Ba3Ga3TaSi2O14 (P321) / r2SCAN meta-GGA / average Bader volume of Ba: 24.0 Å3 / average Bader volume of Ga: 8.4 Å3 / average Bader volume of Ta: 8.9 Å3 / average Bader volume of Si: 2.9 Å3 / average Bader volume of O: 15.4 Å3
orthorhombic GaCo2Sc6 (Immm) / r2SCAN meta-GGA / average Bader volume of Sc: 14.5 Å3 / average Bader volume of Co: 26.2 Å3 / average Bader volume of Ga: 34.7 Å3
hexagonal Zr4AuC2Bi (P-6m2) / r2SCAN meta-GGA / average Bader volume of Zr: 13.9 Å3 / average Bader volume of Au: 27.2 Å3 / average Bader volume of C: 15.2 Å3 / average Bader volume of Bi: 29.7 Å3
tetragonal RhLa8Ge5 (I-4) / r2SCAN meta-GGA / average Bader volume of La: 24.8 Å3 / average Bader volume of Rh: 32.5 Å3 / average Bader volume of Ge: 35.3 Å3